According to PBEsol+D4, CsRbAg2S2 (space group P4mm) (remark: doubtful) has an ε_s of 13.5. According to PBEsol, In2AlGa3N6 (space group P1, #1) (remark: doubtful) has an ε_s of 11.5. At the PBEsol level, Mg2Si2P3Sb (space group C2, #5) (remark: doubtful) shows an ε_s of 12.9. At the r2SCAN+D3(BJ) level, YNaSSe (space group Cmmm, #65) shows an ε_s of 20.7. At the r2SCAN level, α-B (+2.25% uniaxial strain along [11-20]) shows an ε_s of 9.2. When unstrained B (β-rhombohedral, R-3m) is measured, the static permittivity is 11.55 (DC). According to PBEsol, NaIn2I3 (space group Immm, #71) has an ε_s of 17.3. According to PBEsol, La2Se2Po (space group C2/m, #12) has an ε_s of 17.3. At the r2SCAN+D4 level, RbO2Cl (space group Cmcm, #63) shows an ε_s of 5.4. According to r2SCAN, Sr5CdO6 (space group C2/m, #12) has an ε_s of 21.3. At the r2SCAN level, Bi6WO12 (space group R-3, #148) (+1.5% shear strain between [1-100] and [11-20]) shows an ε_s of 51.1. At the PBEsol level, Cd2Zn2S3Se (space group Cmm2, #35) (+2.4% uniaxial strain along [010]) (remark: doubtful) shows an ε_s of 10.1. At the PBEsol level, Li2MgSiSe4 (space group I-4, #82) shows an ε_s of 7.5. According to r2SCAN, Cd2Zn3Se4Te (space group Imm2, #44) (on the lattice of Mg2Zn3Se4Te) (remark: doubtful) has an ε_s of 9.8. At the r2SCAN+D3(BJ)-ATM level, vacancy-ordered double perovskite Cs2HfCl6 shows an ε_s of 5.6. At the r2SCAN level, RbNa2TaSe4 (space group I-42m, #121) shows an ε_s of 7.8. At the r2SCAN level, ZnAl2Se4 (space group P-42m, #111) (+1.5% uniaxial strain along [110]) shows an ε_s of 8.6.